DFT results

| formula | system | method | remark | electronic adsorption energy ΔE_ads, exothermic negative [eV] |
|---|---|---|---|---|
| Mo(NMe2)4 adsorbed on amorphous SiO2 with 4.1 OH per nm² | coverage 0.69 per nm², intact | rev-vdW-DF2//r²SCAN+rVV10 | the same calculation in r2SCAN+rVV10 missed its lab check; one small patch, and a learned potential made the glass; the surface is metastable, as it has a lower form; at best metastable, as a reacted form is lower in r2SCAN+rVV10 | -1.27 |